amorphous indium gallium zinc oxide with an atomic ratio of In:Ga:Zn = 10:1:1, In atom (bonded to 6 O; 3.09 Å from the defect) at interstitial H (charge -1; as H on metal; nearest metals In at 1.8 Å, In at 2.7 Å, In at 2.7 Å, In at 3.1 Å and In at 3.1 Å); LAK on r²SCAN geometries (remark: such values missed their lab check, which had only other elements; a learned potential made the glass; usually not the lowest form at this charge); C_Q (e²qQ/h) of ¹¹⁵In -222 MHz
Zr2Ni12P7 [P-6, no. 174], r2SCAN structure; LAK + Boltzmann transport with a constant mean free path (remark: the same calculation in r2SCAN missed its lab check; the mean Hall coefficient's sign depends on the scattering that is assumed; so anisotropic that a polycrystal's value can lie far from the mean); ordinary Hall coefficient for B ∥ a and ω_cτ ≪ 1 at 295 K (R_H < 0 for electrons) 3.87 ×10⁻¹⁰ m³/C; low-field ordinary Hall coeff. (295 K, B ∥ c, n-type negative) -15.0 ×10⁻¹⁰ m³/C; ordinary ⟨R_H⟩ (295 K, B → 0, orientation average) -2.43 ×10⁻¹⁰ m³/C
amorphous InGaZnO4 of low density (5.53 g/cm³), O atom (bonded to 1 In, 1 Ga and 2 Zn at 1.85 to 2.41 Å), defect-free, quenched sample 2; LAK on r²SCAN geometries (remark: such values missed their lab check; a learned potential made the glass); nuclear quadrupole coupling constant C_Q of ¹⁷O 3.65 MHz
free-standing (-111) slab of monoclinic (P21/c) HfO2 with 2 cation layers, with 4 × (O replaced by 2 F) on each face per 44 Å² cell; r²SCAN+rVV10 (remark: not checked against measurements; it may have no barrier to the lower form; only metastable); mean d(cation–F) for 1-coordinate F at the surface 1.89 angstrom; average Bader charge q(F) at surface sites with 1 nearest-neighbour cation -0.65 e; ⟨d_M–F⟩ for surface μ_2-F 2.11 angstrom; Bader partial charge averaged over surface fluorine atoms bridging 2 cations -0.72 e; ⟨d_M–F⟩ for surface μ_3-F 2.19 angstrom; Bader partial charge averaged over surface fluorine atoms bridging 3 cations -0.76 e